r²SCAN-D4//rev-vdW-DF2 gives solid C15H39N4SbSi3 (SMILES C[Si](C)(C)[N]1CCN2CC[N]([Si](C)(C)C)[Sb]1[N]([Si](C)(C)C)CC2) (molecular crystal, space group R-3, 2 formula units per primitive cell) (remark: the same calculation in rev-vdW-DF2 missed its lab check on differences between like compounds; melting and decomposition are ignored) a decimal logarithm of the saturated vapour pressure in Pa at 25 °C of -2.3, a decimal logarithm of the saturated vapour pressure in Pa at 100 °C of 1.8, a decimal logarithm of the saturated vapour pressure in Pa at 150 °C of 3.7, a decimal logarithm of the saturated vapour pressure in Pa at 200 °C of 5.2 and a T_sub(P_vap = 1 Torr) of 381 K.

PBE0-D4//rev-vdW-DF2 predicts that solid Hf(C6H10NO2)2(OtBu)2 (C6H10NO2 has SMILES CC([O-])=CC(=O)N(C)C) (molecular crystal, space group C2/c, 2 formula units per primitive cell, hypothetical packing copied from the Ti analogue) (remark: the same calculation in rev-vdW-DF2 missed its lab check on differences between like compounds; melting and decomposition are ignored; this method overstates metal-organics' vapor pressures, on average over tenfold; a very soft mode may overstate the entropy and pressure) has a decimal logarithm of the saturated vapour pressure in Pa at 25 °C of -0.7, a decimal logarithm of the saturated vapour pressure in Pa at 75 °C of 2.5, a decimal logarithm of the saturated vapour pressure in Pa at 125 °C of 4.9, a decimal logarithm of the saturated vapour pressure in Pa at 175 °C of 6.7 and a T_sub(P_vap = 1 Torr) of 342 K.